* CoAl(110) on Al-ended LiAlO2(101) (γ-LiAlO2 structure): r2SCAN+rVV10 (remark: this method failed a lab check: a work of adhesion's change between two substrates) W_sep 1.64 J/m^2, work of adhesion (lesser of the work of separation and twice the metal surface energy) 1.64 J/m^2, contact angle (CA) 113 degrees
* Ru(0001)/MgTa₂O₆(101) interface: r2SCAN+rVV10 (remark: this method failed a lab check: work of separation) W_sep 0.96 J/m^2
* P-6m2 MoP(10-11) on R-3c IrF3(0001): r2SCAN+rVV10 (remark: this method failed a lab check: work of separation) W_sep 3.15 J/m^2
* NiMnSb(110)/ScAlN₂(010) [wurtzite (10-10)] interface: r2SCAN+rVV10 (remark: this method failed a lab check: work of separation) W_sep 1.64 J/m^2
* CuZn(110) on Sr-ended SrSnO3(010) (orthorhombic perovskite structure): r2SCAN+rVV10 (remark: this method failed a lab check: a work of adhesion's change between two substrates) W_sep 0.77 J/m^2, work of adhesion (lesser of the work of separation and twice the metal surface energy) 0.77 J/m^2, contact angle (CA) 122 degrees
* PbO(001)–Pt(111) interface: r2SCAN+rVV10 (remark: this method failed a lab check: a work of adhesion's change between two substrates) W_sep 1.24 J/m^2, work of adhesion (lesser of the work of separation and twice the metal surface energy) 1.24 J/m^2, contact angle (CA) 114 degrees
* Nb₄N₅(100)/SrZn₂P₂(0001) interface: r2SCAN+rVV10 (remark: this method failed a lab check: work of separation) W_sep 1.59 J/m^2
* Ta₂Si(112)/rhombohedral Ga₂O₃(0001) interface: r2SCAN+rVV10 (remark: this method failed a lab check: work of separation) W_sep 3.07 J/m^2